First-principles data

According to HSE06, cubic CsTlF3 in Fm-3m, cubic has an electronic permittivity of 2.70, a refractive index of 1.64, a birefringence of 0.000, a reflectance below the gap of 0.059 and an electronic polarisability of 9.49 Å³ per formula unit.
According to HSE06, (O2)PdF5 in P1 has an electronic permittivity of 4.19, a refractive index of 2.05, a birefringence of 0.698, a reflectance below the gap of 0.118 and an electronic polarisability of 12.5 Å³ per formula unit.
According to r²SCAN, MgV2O6 in C2/c (at 600 K) has a cubic forces at classical thermal displacements percent of harmonic of 22, a four phonon percent of heat carrying phonons scattering of 41 and a tunnelling percent of conductivity of 37.
According to r²SCAN+rVV10 and PBEsol+U, tetragonal Cu2MnSiTe4 in I-42m, tetragonal has a largest longitudinal e of 0.05 C/m², a largest longitudinal d of 0.8 pC/N, a largest shear d of 1.7 pC/N, a size of hydrostatic d of 0.0 pC/N, a largest longitudinal g of 7.3 mV m/N and a largest thickness coupling k2 of 0.0 %.